Simulation summary

r2SCAN predicts that the (201) surface of Li2BaMgTe3 [C2/m] has a γ_surf of 0.28 J m⁻².

r²SCAN+U gives NaLa₂SbO₆(1 0 -2) surface [No. 14] a γ_surf of 1.10 J m⁻².

r2SCAN gives the (01-15) surface of NaCaAlTeO6 [R3] (remark: may be polar) a γ_surf of 1.45 J m⁻².

r2SCAN gives MoB₂(11-21) surface [No. 194] a γ_surf of 3.02 J m⁻².

r²SCAN+rVV10 predicts that Li₃NbSe₄(0 1 0) surface [No. 33] (remark: perhaps lowered by a distortion) has a γ_surf of 0.35 J m⁻².

PBEsol predicts that the (112) surface of Ta3NbSi2 [Cmmm] has a γ_surf of 2.84 J m⁻².

r2SCAN predicts that Sr₃Ru₄Sn₁₃(2 1 1) surface [No. 223] has a γ_surf of 0.97 J m⁻².

r²SCAN+rVV10 gives the (010) surface of Pt3Sn4Se4 [P1] a γ_surf of 0.23 J m⁻².

r2SCAN gives the (101) surface of YAgTe2 [P-421m] a γ_surf of 0.47 J m⁻².

r2SCAN gives the (001) surface of HfGe2N4 [P4122] a γ_surf of 1.51 J m⁻².

r2SCAN gives Mg₆Ti₉N₁₆(0 0 1) surface [No. 3] a γ_surf of 1.29 J m⁻².

r2SCAN gives Na₂Mo₂O₇(0 1 0) surface [No. 12] a γ_surf of 0.27 J m⁻².